First-principles data

PBEsol gives orthorhombic Cd$_6$SeTe$_5$ in Cmmm, #65 a formation energy of -0.28 eV per atom.
PBEsol gives orthorhombic Ti$_2$GeO in Cmmm, #65 a formation energy of -1.34 eV per atom.
rSCAN gives orthorhombic SnGeSi$_2$O$_8$ in Immm, #71 (remark: doubtful: it includes the strain energy of another functional's geometry) a formation energy of -2.24 eV per atom.
PET-OMAD-S (machine-learned potential) predicts that 14H-SiC in P3m1 has a formation energy of -0.27 eV per atom. In experiments on SiC (β, F-43m), the formation enthalpy is -65.27 kJ/mol (298.15 K).